{"formula": "intermetallic CoCuSn2", "sg": "P-6m2", "case": "neutral vacancy on the Sn sublattice (next to 6 Co), 32-atom cell, from the pure elements", "xc": "r2SCAN-L", "remark": "doubtful: it includes the strain energy of another functional's geometry", "defect formation enthalpy ΔH_f [eV]": 2.9}
{"formula": "ZrTaSi", "sg": "P4/nmm", "case": "neutral Zr vacancy, 24-atom cell, from the pure elements", "xc": "rev-vdW-DF2", "remark": "doubtful: it includes the strain energy of another functional's geometry", "defect formation enthalpy ΔH_f [eV]": 4.9}
{"formula": "intermetallic Sr3Ca4Zn", "sg": "P4/mmm", "case": "neutral Ca on the Sr site (site 2 of 2), 32-atom cell, from the pure elements", "xc": "HSE", "remark": "doubtful: it includes the strain energy of another functional's geometry", "defect formation enthalpy ΔH_f [eV]": -0.1}
{"formula": "RbH4VO2F4", "sg": "C2/c", "case": "neutral O vacancy, 24-atom cell, from the pure elements", "xc": "r²SCAN", "defect formation enthalpy ΔH_f [eV]": 3.9}
{"formula": "rhodium tin antimonide Rh4Sn3Sb", "sg": "Pm", "case": "neutral vacancy on the Sb sublattice, 32-atom cell, from the pure elements", "xc": "r2SCAN+SOC", "remark": "doubtful: it includes the strain energy of another functional's geometry", "defect formation enthalpy ΔH_f [eV]": 3.7}
{"formula": "intermetallic Y4Ru3Rh", "sg": "P4/mmm", "case": "neutral vacancy on the Ru sublattice (site 1 of 3), 32-atom cell, from the pure elements", "xc": "HSE", "remark": "doubtful: it includes the strain energy of another functional's geometry", "defect formation enthalpy ΔH_f [eV]": 1.2}
{"formula": "BeCd2Zn5Te8", "sg": "R3m", "case": "neutral Te vacancy (site 3 of 8), 48-atom cell, from the pure elements", "xc": "r2SCAN+D3(BJ)", "defect formation enthalpy ΔH_f [eV]": 3.1}
{"formula": "BaTiH4", "sg": "R-3m", "case": "neutral Ba vacancy, 42-atom cell, from the pure elements", "xc": "GGA-PBEsol", "defect formation enthalpy ΔH_f [eV]": -1.0}
{"formula": "As2 Ge3 P1", "sg": "C2/m", "case": "neutral interstitial O, 36-atom cell, from the pure elements", "xc": "r²SCAN", "remark": "doubtful: it includes the strain energy of another functional's geometry", "defect formation enthalpy ΔH_f [eV]": -1.9}
{"formula": "Hf2 Se3 Ta1 Te3", "sg": "P3m1", "case": "neutral Te self-interstitial, 36-atom cell, from the pure elements", "xc": "HSE06+D3(BJ)", "remark": "doubtful: it includes the strain energy of another functional's geometry", "defect formation enthalpy ΔH_f [eV]": 0.7}
{"formula": "indium tin selenide InSn3Se4", "sg": "P4/mmm", "case": "neutral Sn on the Se site (next to 1 In and 5 Sn), 32-atom cell, from the pure elements", "xc": "r²SCAN", "defect formation enthalpy ΔH_f [eV]": 1.7}
{"formula": "Ta2Pt9Al", "sg": "P4/mmm", "case": "neutral Ta vacancy, 24-atom cell, from the pure elements", "xc": "r²SCAN", "defect formation enthalpy ΔH_f [eV]": 1.7}
{"formula": "intermetallic Ta2NbMo3", "sg": "P4/mmm", "case": "neutral vacancy on the Ta sublattice, 24-atom cell, from the pure elements", "xc": "N12", "defect formation enthalpy ΔH_f [eV]": 5.0}
{"formula": "intermetallic MgVRuCo", "sg": "F-43m", "case": "neutral vacancy on the Mg sublattice, 32-atom cell, from the pure elements", "xc": "GGA-PBEsol", "defect formation enthalpy ΔH_f [eV]": 2.1}
{"formula": "zirconium silicide Zr5Si4", "sg": "P6_3/mcm", "case": "neutral vacancy on the Zr sublattice (7-fold site), 36-atom cell, Si-rich", "xc": "r²SCAN", "defect formation enthalpy ΔH_f [eV]": 2.4}
{"formula": "Pb3 Se3 Sn1 Te1", "sg": "Amm2", "case": "neutral vacancy on the Se sublattice (next to 4 Pb and 2 Sn), 32-atom cell, from the pure elements", "xc": "mBEEF", "remark": "doubtful: it includes the strain energy of another functional's geometry", "defect formation enthalpy ΔH_f [eV]": 2.3}
{"formula": "niobium telluride Nb3Te2", "sg": "I4/mmm", "case": "neutral vacancy on the Nb sublattice (9-fold site), 25-atom cell, Te-rich", "xc": "HSE06+D3(BJ)", "remark": "doubtful: it includes the strain energy of another functional's geometry", "defect formation enthalpy ΔH_f [eV]": 2.0}
{"formula": "B5 N4 P1", "sg": "Imm2", "case": "neutral interstitial Li, 70-atom cell, from the pure elements", "xc": "optB86b-vdW", "remark": "doubtful: it includes the strain energy of another functional's geometry", "defect formation enthalpy ΔH_f [eV]": 4.9}
{"formula": "scandium indium aluminum nitride Sc3In2AlN6", "sg": "P-3m1", "case": "neutral vacancy on the In sublattice, 36-atom cell, from the pure elements", "xc": "GGA-PBEsol", "remark": "doubtful", "defect formation enthalpy ΔH_f [eV]": 4.8}
{"formula": "calcium iridium germanide CaIr2Ge2", "sg": "I4/mmm", "case": "neutral vacancy on the Ge sublattice, 25-atom cell, from the pure elements", "xc": "r²SCAN", "defect formation enthalpy ΔH_f [eV]": 3.2}
{"formula": "HfIr2Zn", "sg": "Fm-3m", "case": "neutral Zn vacancy, 32-atom cell, from the pure elements", "xc": "r²SCAN", "defect formation enthalpy ΔH_f [eV]": 2.4}
{"formula": "indium aluminum sulfide InAlS3", "sg": "C2/m", "case": "neutral Al self-interstitial, 30-atom cell, from the pure elements", "xc": "SevenNet-0+D3(BJ) (machine-learned potential)", "remark": "doubtful", "defect formation enthalpy ΔH_f [eV]": -1.8}
{"formula": "intermetallic ScCuIn", "sg": "P6_3/mmc", "case": "neutral vacancy on the In sublattice, 36-atom cell, from the pure elements", "xc": "r2SCAN+SOC", "remark": "doubtful: it includes the strain energy of another functional's geometry", "defect formation enthalpy ΔH_f [eV]": 2.3}
{"formula": "Ba5Bi3O", "sg": "Fmmm", "case": "neutral Bi vacancy (site 2 of 3), 36-atom cell, from the pure elements", "xc": "HSE", "remark": "doubtful: it includes the strain energy of another functional's geometry", "defect formation enthalpy ΔH_f [eV]": 2.0}